DFT results

* Al-site Sn at the [1-10] symmetric tilt Σ3 (112) grain boundary in CsCl-type RuAl, one solute atom per 0.87 nm²: r²SCAN (remark: not checked against measurements; the host has moments that may be an artifact) minimum segregation energy over all sites, relative to a substitutional site in bulk RuAl (negative if bound) -0.08 eV